Simulation summary

Calculations on Si8 Ti3 W4 Zr1 (Pm) ([100] axis strained uniaxially by -0.75%) with DFT (LDA) yield a total magnetic moment per atom of 0.0 Bohr magnetons per atom.
Calculations on As1 In1 Pt5 (P4/mmm) with AM05 yield an E_f of -0.4 eV per atom.